First-principles data

According to TASK, Sc3GaO6 in R-3, rhombohedral has a calculated VBM–CBM gap of 5.7 eV. At the r2SCAN+rVV10 level, LiHg2GaS4 in I-42m shows a volume per atom of 23 Å^3/atom. According to PBEsol, the Ta2NbC2(01-15) surface in R-3m, rhombohedral has a surface energy of 2.3 J/m². According to r2SCAN, KNa2NiO2 in I4/mmm, tetragonal (remark: the magnetic order is undecided) has a net magnetization of 0.0 μ_B/atom. According to r2SCAN, the BiMoO4(010) surface in Pna2_1, orthorhombic has a work function φ of 4.6 eV. When Ti (P63/mmc) is measured, the mean surface energy is 1.7 J/m². At the r2SCAN level, the hexagonal close-packed titanium(10-11) surface shows a surface energy of 2.1 J/m². At the HSE06 with spin-orbit coupling where it matters, at 300 K level, BaYAgSe3 in Cmcm, orthorhombic shows a HSE06 hole DOS mass of 0.54 m_0. At the r2SCAN+rVV10 level, InSbS3 in Pnma shows a formation energy E_f of the most favorable swap defect between two different elements of 1.07 eV. At the HSE06 level, RhZr7Ge8O32 in P1, triclinic shows a calculated VBM–CBM gap of 2.0 eV. According to r2SCAN, Tl2Cu2SnTe4 in Ibam, orthorhombic has a volume per atom of 31 Å^3/atom. According to r2SCAN+rVV10, BiAuW2O8 in C2/m, monoclinic has a net magnetization of 0.0 μ_B/atom. According to r2SCAN, the V9Fe3Ga4(001) surface in Pm, monoclinic has a surface energy of 2.2 J/m².